Calculated properties

manganese selenide in P-3m1, neutral V(Mn) center, supercell of 36 atoms; PBEsol (remark: doubtful: the moment doesn't fit the electron count, so bands are partly filled on this k-mesh); net spin moment of the cell: 4.674 μB; largest spin moment on one atom: 3.864 μB
Al2LuScO6 in P-3m1, Cl(O) center (site 1 of 3), 1 of 18 replaced; PBEsol; net spin moment of the cell: 0.938 μB; largest spin moment on one atom: 0.232 μB
cobalt aluminate in Fd-3m, neutral Al(Co) center, supercell of 56 atoms; r2SCAN (remark: doubtful: the moment doesn't fit the electron count, so bands are partly filled on this k-mesh); net spin moment of the cell: 3.039 μB; largest spin moment on one atom: 2.346 μB
YKS2 in R-3m, As(S) center, 25% As doping; SCAN (remark: doubtful: the moment doesn't fit the electron count, so bands are partly filled on this k-mesh); net spin moment of the cell: 0.673 μB; largest spin moment on one atom: 0.295 μB
ordered Ge2.5Si0.5N4 in I-4, neutral V(N) center (next to 2 Ge and 1 Si), supercell of 28 atoms; PBE (remark: doubtful: the moment doesn't fit the electron count, so bands are partly filled on this k-mesh); net spin moment of the cell: 0.560 μB; largest spin moment on one atom: 0.075 μB
RbCsClI in P4mm, neutral V(Rb) center, supercell of 32 atoms; PBE; net spin moment of the cell: 0.998 μB; largest spin moment on one atom: 0.109 μB
ordered Mg0.5Zn0.5O in P-4m2, Ag(Mg) center, 1 of 8 replaced; PBE; net spin moment of the cell: 1 μB; largest spin moment on one atom: 0.290 μB
M'-type yttrium tantalate, neutral V(Ta) center, supercell of 24 atoms; PBEsol; net spin moment of the cell: 5 μB; largest spin moment on one atom: 0.647 μB
Sc4YN5 in R-3m, C(N) center (site 2 of 3), 1 of 15 replaced; HSE06 (remark: doubtful); net spin moment of the cell: 0.002 μB; largest spin moment on one atom: 0.000 μB
HgCd5Se2Te4 in P3m1, Cl(Se) center (site 2 of 2), 1 of 6 replaced; PBE (remark: doubtful: the moment doesn't fit the electron count, so bands are partly filled on this k-mesh); net spin moment of the cell: 0.546 μB; largest spin moment on one atom: 0.033 μB
Be2Na2O3 in P21/c, Hg(Na) center, 1 of 8 replaced; PBEsol (remark: doubtful: the moment doesn't fit the electron count, so bands are partly filled on this k-mesh); net spin moment of the cell: 0.623 μB; largest spin moment on one atom: 0.102 μB
ordered W0.75Mo0.25O3 in P4, As(O) center (site 6 of 6), 1 of 24 replaced; PBE (remark: doubtful: the moment doesn't fit the electron count, so bands are partly filled on this k-mesh); net spin moment of the cell: 1.649 μB; largest spin moment on one atom: 0.573 μB
Ca3BN3 in P4/mmm, Si(N) center (next to 1 B), 1 of 12 replaced; LDA (remark: doubtful); net spin moment of the cell: 0.224 μB; largest spin moment on one atom: 0.092 μB
aluminum sulfide in Cc, I(S) center (site 3 of 3), 1 of 18 replaced; PBE+D3; net spin moment of the cell: 1 μB; largest spin moment on one atom: 0.179 μB
Fe3MnF8 in Cmmm, neutral V(F) center (site 1 of 3), supercell of 24 atoms; PBEsol+U (remark: not the ground state); net spin moment of the cell: 33 μB; largest spin moment on one atom: 4.676 μB
CsCl-type cesium iodide in Pm-3m, neutral I(i) center, supercell of 32 atoms; PBE (remark: doubtful); net spin moment of the cell: 1 μB
BaHCl in P4/nmm, neutral H interstitial, 24-atom cell; PBE; net spin moment of the cell: 1 μB; largest spin moment on one atom: 0.088 μB
Ge5Si in P63mc, P(Si) center, 1 of 6 replaced; MS2 (remark: doubtful); net spin moment of the cell: 0.305 μB; largest spin moment on one atom: 0.020 μB
CaH12O6I2 in P321, S substituting for I, 1 in 4; PBEsol; net spin moment of the cell: 0.999 μB; largest spin moment on one atom: 0.421 μB
Zn2Pb4SeTe5 in Pm, P(Te) center (site 4 of 5), 10% P doping; PBE (remark: doubtful); net spin moment of the cell: 0.978 μB
ordered AlAs0.5Sb0.5 in P-4m2, neutral V(As) center, supercell of 32 atoms; PBE (remark: doubtful); net spin moment of the cell: 0.251 μB; largest spin moment on one atom: 0.028 μB
Y2Sc2InN5 in I4/mmm, C substituting for N (next to 1 In, 4 Sc and 1 Y), 20% C; PBEsol (remark: doubtful: the moment doesn't fit the electron count, so bands are partly filled on this k-mesh); net spin moment of the cell: 0.755 μB; largest spin moment on one atom: 0.163 μB
SnGe3Si2N8 in Pm, neutral V(N) center (site 2 of 8), supercell of 28 atoms; PBEsol (remark: doubtful: the moment doesn't fit the electron count, so bands are partly filled on this k-mesh); net spin moment of the cell: 0.624 μB; largest spin moment on one atom: 0.169 μB
ordered In0.75Ga0.25As in Amm2, neutral V(As) center (next to 1 Ga and 3 In), supercell of 32 atoms; PW91 (remark: doubtful); net spin moment of the cell: 0.245 μB; largest spin moment on one atom: 0.046 μB
ordered Ge0.5Si2.5N4 in I-4, neutral V(N) center (next to 1 Ge and 2 Si), supercell of 28 atoms; PBE+D3; net spin moment of the cell: 1 μB; largest spin moment on one atom: 0.414 μB
AlGa2InO6 in R3, Pb(In) center, 1 of 4 replaced; PBE+D3(BJ) (remark: doubtful); net spin moment of the cell: 0.926 μB
lanthanum aluminate in Imma, Ce(La) center, 12.5% Ce doping; PBE; net spin moment of the cell: 1 μB
PdCs2C2 in P-3m1, Ga(C) center, 1 of 12 replaced; PBEsol; net spin moment of the cell: 1 μB; largest spin moment on one atom: 0.432 μB
corderoite (Hg3S2Cl2) in I213, As substituting for S, 1 in 8; r2SCAN; net spin moment of the cell: 1 μB; largest spin moment on one atom: 0.302 μB
ordered GaP0.2As0.8 in Cm, neutral P(Ga) center (site 5 of 5), supercell of 30 atoms; PBE+D3(BJ); net spin moment of the cell: 0.001 μB; largest spin moment on one atom: 0.000 μB
SnHfO4 in Cmmm, neutral V(Sn) center, +1.6% biaxial strain in the (100) plane ({110} in the parent tetragonal cell), 24-atom supercell; LDA; net spin moment of the cell: 3.991 μB; largest spin moment on one atom: 0.452 μB
Zn6S2SeTe3 in P3m1, Ga(Zn) center (site 4 of 6), 5.56% Ga doping; PBEsol (remark: doubtful: the moment doesn't fit the electron count, so bands are partly filled on this k-mesh); net spin moment of the cell: 0.875 μB; largest spin moment on one atom: 0.192 μB